amorphous Si3N4 with surface densities of 4.3 NH2 and 4.3 NH per nm², reaction NH2* + HCOOH → O2CH* + NH3, 1.16 nm² cell, gas at 10 Pa; transition-state theory on r2SCAN+rVV10 (remark: this method missed its lab check on sticking probabilities; its edge-sharing tetrahedra may be unusually reactive; one patch of a glass that a learned potential made; the slab has a lower form); Arrhenius activation energy E_a with the adsorbed state as initial state, T = 250 °C 0.96 eV; log10 of the prefactor of the reaction from the adsorbed state in s⁻¹ at 250 °C 13.5; log10 of the forward rate constant from the adsorbed state (s⁻¹) at 250 °C 4.3; log10 of the back-reaction rate constant in s⁻¹ at 250 °C 5.1; decadic logarithm of the reaction probability per incident molecule at 250 °C -4.0